Simulation summary

When the CrO2(C2H5)Cl···Zn(C2H5)Cl product complex formed by gas-phase ligand exchange between CrO2Cl2 and Zn(C2H5)2 (S = 0) is calculated with ωB97M-V//ωB97X-D3(BJ) (remark: not checked against measurements), the ΔH(298 K) relative to separated reactants is -145.6 kJ mol⁻¹. When C at the Cu/TiN coincidence phase boundary with (111) planes facing each other and Ti-terminated TiN (one solute per 0.66 nm² of interface, lattice-matched at 4:3 surface cells with a 30° twist, mismatch strain of -2.4% and -2.4% taken up by TiN) is calculated with RPBE (remark: the same calculation in r2SCAN missed its lab check; an idealized interface, with no sites tried inside the TiN; the conductor would break within itself first), the Rice-Wang ΔW_sep per solute, solute retained on the cleaved TiN surface (< 0 embrittling) is -0.24 eV. When gaseous GeHBr3 (name: tribromogermane) is calculated with CCSD(T)//ωB97X-D3(BJ), the vertical ionization energy is 10.79 eV. We ran r2SCAN+rVV10 on W(NtBu)2(NMe2)2 adsorbed on Ru(0001), with a full layer of H in fcc hollows (0.63 intact molecules per nm²) and found that its shortest adsorbate-surface H(ads)···Ru(surf) contact (non-bonded) is 2.92 Å. When Ni in place of one Si atom 4.9 Å below the Ni/Si-terminated NiSi(111) surface (axes b < a < c) is calculated with RPBE on rescaled rev-vdW-DF2 geometries (remark: the same calculation in rev-vdW-DF2 missed its lab check on pure metals), the substitutional formation energy referenced to ferromagnetic solid Ni and to solid Si is 1.31 eV. When the gas-phase ligand exchange MoH2Cp2 + Al(CH3)2Cl → MoHCp2Cl + AlH(CH3)2 is calculated with PBE0-D3(BJ)//ωB97X-D3(BJ) (remark: not checked against measurements; the saddle lies below the separated products), the enthalpy of activation at 298 K (singlet pathway, from separated reactants) is 86.1 kJ mol⁻¹. When niobium substituting for zinc (Nb(Zn)) in B4 ZnO is calculated with hybrid DFT (HSE06), the zero-phonon transition energy for hole capture by the q = +2 defect is 2.20 eV, the Franck–Condon relaxation energy on hole trapping by the +2 charge state is 1.13 eV, the average phonon energy ⟨ħω⟩ for hole trapping at a defect of charge +2 is 71 meV, the lower bound to the Huang-Rhys S factor for hole capture at a centre in charge state +2 is 15.8, the classical nonradiative hole-trapping barrier (defect charge +2 before capture) is 0.25 eV and the luminescence band maximum for radiative capture of a hole by the defect with charge +2 is 1.07 eV. We ran harmonic transition-state theory on rev-vdW-DF2 on the reaction C2H5* → CH3CH* + H* on Al/Co-terminated CoAl(110) (remark: this method missed its lab check on barriers) and found that its decadic logarithm of the forward rate coefficient in s⁻¹ at 200 °C is 11.0, its decadic logarithm of the forward rate coefficient in s⁻¹ at 300 °C is 11.4, its decadic logarithm of the forward rate coefficient in s⁻¹ at 400 °C is 11.6 and its log10 kb (s⁻¹ per site, unit coverages) at 300 °C is 5.6. We ran DFT (PBEsol) on rutile TiO2 with 1 Ti replaced by Zr in a supercell of 8 formula units (single-domain (110)-oriented film, pseudomorphic on IrO2, Cm symmetry, axes of the ideal rutile cell with a ≤ b, at 0 K and constant strain) (remark: the same calculation in r2SCAN+rVV10 missed its lab check; for one orientation of the dopants; seems to include a switch that may be irreversible; the cell is polar, so this may be a frozen ferroelectric's response; its symmetry isn't settled; undoped rutile TiO2 comes out much too soft) and found that its cross-plane relative permittivity εr from the D–E chord between ±1 MV/cm is 201, its out-of-plane induced polarization at 1 MV/cm (stiffer sense) is 14.31 μC cm⁻² and its dielectric energy storage density under 1 MV/cm perpendicular to the film for the stiffer field sign is 6.87 J/cm³. We ran rev-vdW-DF2 on the (112) facet of tetragonal WSi2, Si-terminated, with adsorbed N(CH3)2 (simulation cell of 1.24 nm² in the surface plane) (remark: the surface itself rearranges) and found that its work function of the adsorbate-covered surface at 5.6 per nm² is 3.41 eV, its mean Bader charge per adsorbate at 5.6 per nm² is -0.75 e, its work function of the adsorbate-covered surface at 6.4 per nm² is 3.28 eV and its mean Bader charge per adsorbate at 6.4 per nm² is -0.76 e. We ran ωB97M-V//r2SCAN+rVV10 on AlMe3 adsorbed on AlN(10-10), with one F on each top Al and one H on each top N (1.08 intact molecules per nm²) (remark: not checked against measurements) and found that its adsorption energy relative to half a TMA dimer in the gas phase is -0.48 eV. When an antiparallel bilayer of ZrSe2 midway between AbC AcB and AbC BaC stacking (under a vertical pressure of 4 GPa, sites lettered from the bottom, anions in capitals) is calculated with r2SCAN+rVV10 (remark: not checked against measurements), the energy (enthalpy) with respect to AbC AcB stacking is 37.03 meV per unit cell and the interlayer gap Δz between the interfacial atomic planes is 2.853 Å. We ran LAK on r2SCAN geometries on an O atom (bonded to 3 In and 1 Zn at 2.12 to 2.20 Å) in amorphous indium gallium zinc oxide with an atomic ratio of In:Ga:Zn = 5:1:3 (undefected host, quenched structure no. 1) (remark: such values missed their lab check; a learned potential made the glass) and found that its oxygen-17 quadrupolar coupling C_Q is 2.75 MHz. We ran ωB97M-V//ωB97X-D3(BJ) on the gas-phase dissociation SiMe3 → SiMe2 + CH3 (remark: not checked against measurements) and found that its BDE(0 K) is 2.58 eV. We ran rev-vdW-DF2//r2SCAN+rVV10 on the reaction Ru(tmm)(CO)3 → Ru(tmm)(CO)2* + CO* (Ru(tmm)(CO)3 = tricarbonyl(trimethylenemethane)ruthenium) at a full inhibitor layer of pyridine (bound by pyridine → C5H4N* + ½ H2; 4.7 per nm²) on bare Cu(111) (1.48 nm² cell) (remark: not checked against measurements; a higher saddle may lie on the way; a surface atom is drawn up, over an unknown barrier; an unconfirmed saddle) and found that its transition-state energy relative to the separated reactants is 2.32 eV, its activation barrier relative to the adsorbed state is 2.74 eV and its shift of the transition-state energy by the inhibitor, inhibited less uninhibited surface, each at its best site is 2.39 eV. We ran LAK + Boltzmann transport with a constant mean free path on CaZnSn (space group P63mc, no. 186) (r²SCAN geometry) (remark: the same calculation in r2SCAN missed its lab check; the mean Hall coefficient's sign depends on the scattering that is assumed) and found that its weak-field ordinary Hall coefficient at 295 K with the magnetic field along the a axis is -1.60 ×10⁻¹⁰ m³/C, its RH (ordinary, B → 0, B ∥ c, T = 295 K, negative if electron-like) is -16.7 ×10⁻¹⁰ m³/C and its ordinary ⟨RH⟩ (295 K, B → 0, orientation average) is -6.64 ×10⁻¹⁰ m³/C.